I-42d CdSnP2(101) on I-42d ZnGeAs2(101), fit 3
functional: r2SCAN+rVV10 with HSE06 band edges
remark: not checked against measurements
hole barrier from CdSnP₂ into ZnGeAs₂: -0.45 eV
electron barrier from ZnGeAs₂ into CdSnP₂: -0.27 eV

Hf₂Ga₃ on top of BeTe(110)
functional: r2SCAN with HSE06 band edges
remark: this method failed its lab check
n-SBH: 1.78 eV
p-SBH: 0.63 eV

cubic CdTe(100)/orthorhombic Si₂CN₄(100) junction
functional: r2SCAN+rVV10
separation work: 0.45 J m-2
shortest nearest-neighbor distance across the interface: 2.19 Å
interface dipole: -0.92 eV

Al₂Ti₂O₇ on a SiGe₃ substrate
functional: dielectric-dependent PBE0
remark: a learned potential made the glass; this method failed its lab check
computed Eg (insulator): 5.571 eV

Al in place of Si at the interface of NiSi2(111) on Si(111), type B, 0.49×10¹⁴ per cm²
functional: r2SCAN
remark: the Fermi level reaches a band edge; an idealized interface; this method failed its lab check
ΔΦBn (doped − undoped): 0.02 eV

MgS/Ge interface grown on Ge(110)
functional: HSE06 + spin-orbit coupling
remark: this method failed a lab check: barrier for electrons
electron barrier from MgS into Ge: -0.502 eV

C2/m NiPS3(001) on R-3 La4Ti3O12(0001)
functional: r2SCAN+rVV10
separation work: 0.54 J m-2
shortest nearest-neighbor distance across the interface: 3.26 Å
interface dipole: 0.21 eV

ZrN on top of CdZnTe₂(001)
functional: r2SCAN
specific interfacial energy: 0.69 J m-2

orthorhombic TiP₂S₆(100)/orthorhombic ZnGeN₂(010) junction
functional: r2SCAN+rVV10
separation work: 0.65 J m-2
shortest nearest-neighbor distance across the interface: 1.64 Å
interface dipole: -0.25 eV

Tl(0001) on MgB-terminated aluminium diboride-structured MgB₂(101̄4)
functional: r2SCAN+rVV10
ideal work of separation (W_sep): 1.21 J m-2
adhesion energy Wad (capped at twice the metal's surface energy): 0.94 J m-2
equilibrium contact angle: 0 deg
interfacial spacing d: 2.07 Å

fcc Rh(100)/rhombohedral Ba₂NF(101̄4) junction
functional: r2SCAN+rVV10
shortest nearest-neighbor distance across the interface: 1.94 Å
interface dipole: 3.65 eV

NiGa on 6H-SiC(000-1)
functional: r2SCAN
specific interfacial energy: 1.82 J m-2